DFT results

TaAlN (space group P4/nmm, No. 129)
functional: PBEsol
bulk modulus K: 157 GPa

TiCo6Al6 (space group Immm, No. 71), +1% biaxial strain in the (001) plane
functional: SevenNet-l3i5 (machine-learned potential)
energy difference ΔE with respect to the unstrained lattice: 2.096 meV per atom
mean in-plane stress σ∥ (positive = tensile): 2.573 GPa